1. elpasolite K₂NaCrF₆: PBE+U formation energy -3.14 eV per atom